Computed values

Within DFT (r2SCAN), Sc2Pt3Ge2 (space group Pbam) is found to have a volume per atom of 17 Å3/atom.
RbKRuO4 (space group P21/m) was studied in DFT (r2SCAN), where its mean net atomic charge of Rb from Bader analysis equals 0.89 e, its mean net atomic charge of K from Bader analysis equals 0.87 e, its mean net atomic charge of Ru from Bader analysis equals 2.04 e and its mean net atomic charge of O from Bader analysis equals -0.95 e.
Within DFT (r2SCAN), SrMgAgGe2 (space group I-4m2) is found to have a NN Ge–Ge separation of 2.49 Å, a NN Ag–Ge separation of 2.72 Å, a NN Mg–Ge separation of 2.72 Å and a NN Sr–Ge separation of 3.36 Å.
Li8Be5(BO3)6 (space group P-1) was studied in r2SCAN shifted to the HSE06 gap, where its n(589 nm) at 38° from the b axis equals 1.56, its index of refraction at 21° to the a-axis for a wavelength of 589 nm equals 1.62 and its index of refraction at 589 nm for light polarized 54° from the c-axis equals 1.62.
Na3Tm2BiTe6 (space group C2/m) was studied in hybrid DFT (HSE06) (remark: 4f levels left out), where its theoretical E_gap equals 2.6 eV.
Within DFT (r2SCAN), Y2TiGe2 (space group P4/mbm) is found to have a theoretical E_gap of 0.0 eV.
Tb9Sb5O5 (space group P4/n) was studied in DFT (r2SCAN), where its CIELAB lightness L* equals 65, its color coordinate a* equals -3, its CIELAB b* equals -3 and its chroma C* equals 4.
KAu3Sn3 (space group Pmmn) was studied in DFT (r2SCAN), where its stiffness coefficient c11 equals 96.0 GPa, its stiffness coefficient c12 equals 55.4 GPa, its stiffness coefficient c13 equals 47.0 GPa, its stiffness coefficient c22 equals 69.9 GPa, its stiffness coefficient c23 equals 41.5 GPa and its stiffness coefficient c33 equals 97.5 GPa.